Simulation summary

[r2SCAN] CaPd₆Ag₆ (space group Immm): interband ε2 (0.5 eV) = 78, interband ε2 (0.75 eV) = 47, interband ε2 (1 eV) = 29, interband ε2 (1.25 eV) = 18, interband ε2 (1.5 eV) = 15, interband ε2 (2 eV) = 12
[r²SCAN+rVV10] Na₃Sm₂DySe₆ (space group C2/m): hole mass (along a) = 0.74 m_e, hole mass (along b) = 0.75 m_e, hole mass (normal to the ab plane) = 1.6 m_e
[r²SCAN+rVV10 shifted to the HSE06 gap] Bi₂S₆O₂₁ (space group P-1): onset of direct absorption at 1 per μm = 6.11 eV, computed onset above band gap = 0.08 eV, onset of direct absorption at 10 per μm = 6.40 eV, direct absorption at 589 nm = 0.00 per μm, efficiency of an ideal solar cell 0.5 μm thick by direct absorption = 0.0 %
[r2SCAN] Tm₂Os₃Ga₁₀ (space group P4/mbm): absorption of a small sphere in water (400 to 700 nm) = 8.5 μm²/μm³, absorption of a small sphere in water (700 to 1350 nm) = 4.0 μm²/μm³